First-principles data

Compound; System; Functional; Remark; Result
a 3-atom Ni cluster on bare Si(100), with buckled dimers (p(2×2)); lowest flat-lying form; r²SCAN+rVV10; "an atom lies within the surface; the lowest form lies wholly beneath the top layer; the flat form isn't level"; "shortest Ni-Ni bond length in the cluster 2.74 Å; shortest bond length to surface Si 2.22 Å; cluster net charge from Bader analysis -0.65 e; Σm_Hirshfeld over the cluster atoms (spin only) 0.0 Bohr magnetons; adhesion energy relative to the free cluster frozen in its supported geometry (positive = bound) 10.41 eV"
Ni_n (n = 2) on O-precovered Mo(110) (½ ML O in threefold hollows, 2×1 periodicity); putative global minimum, including any reaction with the surface; r²SCAN+rVV10; it reacts with the surface, and a lower structure may well be missing; "shortest Ni-Ni bond length in the cluster 2.50 Å; shortest bond length to surface Mo 2.34 Å; cluster net charge from Bader analysis -0.29 e; Σm_Hirshfeld over the cluster atoms (spin only) 0.0 Bohr magnetons; adhesion energy relative to the free cluster frozen in its supported geometry (positive = bound) 5.84 eV"
3-atom Ni cluster on the Pt(111) surface; most favorable lying-down configuration; r²SCAN+rVV10; -; "shortest Ni-Ni bond length in the cluster 2.49 Å; shortest bond length to surface Pt 2.45 Å; cluster net charge from Bader analysis 1.11 e; Σm_Hirshfeld over the cluster atoms (spin only) 3.6 Bohr magnetons; adhesion energy relative to the free cluster frozen in its supported geometry (positive = bound) 9.03 eV"